{"formula": "MgZnTe2", "sg": "P3m1", "case": "(11-20) surface, 8.8 Å film", "xc": "DFT (PBEsol)", "surface energy σ [J m⁻²]": 0.29}
{"formula": "Co-Pd compound Co₃Pd", "sg": "Imm2", "case": "(100)-oriented surface, thickness t = 6.4 Å", "xc": "MACE-MPA-0 (machine-learned potential)", "surface energy σ [J m⁻²]": 2.00}
{"formula": "ScInN2", "sg": "R-3m", "case": "(10-10) surface, 3.8 Å film", "xc": "DFT (PBEsol)", "surface energy σ [J m⁻²]": 1.77}
{"formula": "La2NiSi3", "sg": "P-6m2", "case": "(11-20) surface, 8.1 Å film", "xc": "DFT-LDA", "surface energy σ [J m⁻²]": 1.35}